Task: estimate the PET-MAD-S 1.6+D3(BJ) (machine-learned potential) result for ordered K2Si0.5Ge0.5P2 (I222, #23) (+2% uniaxial deformation along [001]).
Answer: energy relative to the unstrained cell 1.573 meV/atom and uniaxial stress, positive in tension 0.895 GPa

Task: estimate the AM05 result for RbNaMgO2 (C2/c, #15) ((001)-plane biaxial strain: +3%, cell clamped out of plane).
Answer: energy relative to the unstrained cell 9.319 meV/atom and mean in-plane stress, positive in tension 2.810 GPa

Task: estimate the PBEsol result for CdPbF6 (R-3, #148) (biaxial ε∥ = +1.5%, (0001) plane).
Answer: energy relative to the unstrained cell 0.221 meV/atom and mean in-plane stress, positive in tension 0.144 GPa

Task: estimate the MACE-MPA-0 (machine-learned potential) result for chalcostibite copper antimony disulphide (-2.4% uniaxial deformation along [010]).
Answer: energy relative to the unstrained cell 2.289 meV/atom and uniaxial stress, positive in tension -1.430 GPa

Task: estimate the PBEsol result for Y6WO12 (R-3) (+2.4% uniaxial strain along [0001], other dimensions held).
Answer: energy relative to the unstrained cell 5.944 meV/atom and uniaxial stress, positive in tension 5.737 GPa

Task: estimate the rVV10 result for BiIn2SbTe6 (Cm, #8) ([100], [010] shear strain component = +4.5%).
Answer: energy relative to the unstrained cell 1.433 meV/atom and shear stress 0.298 GPa

Q: What does LDA give for scandium(III) iodide (R-3, #148) (biaxial ε∥ = -1.5%, (0001) plane)?
A: The energy relative to the unstrained cell is 2.438 meV/atom and the mean in-plane stress, positive in tension is -0.749 GPa.

Q: What does r²SCAN-L give for α-cristobalite germanium oxide (under uniaxial strain of +2.25% in the [100] direction, other dimensions fixed)?
A: The energy relative to the unstrained cell is 0.052 meV/atom and the uniaxial stress, positive in tension is 0.981 GPa.

Q: What does r²SCAN give for AuIn3As2Te2 (P-4m2, #115) ([110], [001] shear strain component = +6.75%)?
A: The energy relative to the unstrained cell is 12.01 meV/atom and the shear stress is 1.853 GPa.

Q: What does SevenNet-l3i5 (machine-learned potential) give for Y3Ru2In (P4/mmm, #123) (biaxial ε∥ = +2%, (110) plane)?
A: The energy relative to the unstrained cell is 3.690 meV/atom and the mean in-plane stress, positive in tension is 1.303 GPa.

Q: What does r²SCAN give for ordered Ge0.3Si0.7 (Imm2, #44) (+1% uniaxial deformation along [010])?
A: The energy relative to the unstrained cell is 1.055 meV/atom and the uniaxial stress, positive in tension is 1.613 GPa.

Task: estimate the r²SCAN result for MgCd5Te6 (C222) (+1.5% shear strain between [010] and [001]).
Answer: energy relative to the unstrained cell 0.483 meV/atom and shear stress 0.294 GPa

Q: What does PBEsol give for ordered Ca0.25Sr0.75S (P4/mmm, #123) (biaxial ε∥ = +3%, (100) plane)?
A: The energy relative to the unstrained cell is 15.11 meV/atom and the mean in-plane stress, positive in tension is 3.025 GPa.

Q: What does r²SCAN give for Sr4Te3 (R-3m, #166) (+1% uniaxial deformation along [11-20])?
A: The energy relative to the unstrained cell is 0.477 meV/atom and the uniaxial stress, positive in tension is 0.372 GPa.

Task: estimate the GFN1-xTB (tight binding) result for ordered Ga0.75Al0.25N (P-43m, #215) (biaxial ε∥ = +0.8%, (001) plane).
Answer: energy relative to the unstrained cell 0.749 meV/atom and mean in-plane stress, positive in tension 1.153 GPa

Q: What does MACE-MPA-0 (machine-learned potential) give for Mg2CdZnO4 (R-3m) (+2% uniaxial strain along [0001])?
A: The energy relative to the unstrained cell is 2.977 meV/atom and the uniaxial stress, positive in tension is 4.468 GPa.

Task: estimate the rigid-ion Morse (force field) result for ordered Ba0.5Sr0.25Ca0.25O (P2/m, #10) ([100], [010] shear strain component = +3.6%).
Answer: energy relative to the unstrained cell 2.704 meV/atom and shear stress 1.355 GPa

Q: What does r²SCAN+D4 give for strontium zincate (R-3m, #166) (biaxial ε∥ = +2%, (10-10) plane)?
A: The energy relative to the unstrained cell is 6.448 meV/atom and the mean in-plane stress, positive in tension is 2.764 GPa.

Q: What does r²SCAN+D3(BJ) give for ZrS2Br2 (C2/m, #12) (biaxial ε∥ = +1%, (001) plane)?
A: The energy relative to the unstrained cell is 1.406 meV/atom and the mean in-plane stress, positive in tension is 0.843 GPa.

Task: estimate the r²SCAN+rVV10 result for K2LiScI2Br4 (I4/m, #87) (biaxial ε∥ = -0.75%, (110) plane).
Answer: energy relative to the unstrained cell 0.440 meV/atom and mean in-plane stress, positive in tension -0.309 GPa

Q: What does PBEsol give for ThTeF2 (Pmmn) (-0.8% uniaxial strain along [001])?
A: The energy relative to the unstrained cell is 0.280 meV/atom and the uniaxial stress, positive in tension is -0.595 GPa.

Q: What does WC give for ordered Mg0.5Hg0.5S (R-3m, #166) (biaxial ε∥ = -0.5%, (0001) plane)?
A: The energy relative to the unstrained cell is 0.286 meV/atom and the mean in-plane stress, positive in tension is -0.394 GPa.

Task: estimate the TPSS result for CsAcSe2 (P63/mmc) (+1.6% biaxial strain in the (11-20) plane, other dimensions held).
Answer: energy relative to the unstrained cell 3.840 meV/atom and mean in-plane stress, positive in tension 0.980 GPa

Q: What does PBEsol give for CdAlSiN3 (P21) (+1.5% biaxial strain in the (100) plane)?
A: The energy relative to the unstrained cell is 5.753 meV/atom and the mean in-plane stress, positive in tension is 5.386 GPa.